DFT results

| Crystal | Case | Functional | Remark | Internuclear distance of the chlorine-titanium bond [Å] | Height along the surface normal, measured from the adsorbate-free slab's topmost heavy atom [Å] |
|---|---|---|---|---|---|
| hydroxylated α-Al2O3(0001), with 15.3 bridging OH per nm² | Cl atom (in ClTi; bonded to Ti) of the adsorbed product of the step O-H* + (O)2TiCl2* → (O)3TiCl* + HCl (earlier: TiCl4 binds at O-H and loses Cl as HCl, then the grafted group loses Cl as HCl to another O-H), coverage 0.73 per nm² | r2SCAN+rVV10 | the product may have lower forms | 2.27 | 3.0 |